compound & symmetry & case & theory & calculated smallest direct gap [eV] \\
\hline
(1 0 0)-oriented orthorhombic Al₃Ga₂As₃Sb₂ surface & Imm2 & t_film = 8.3 Å & HSE06 & 1.485 \\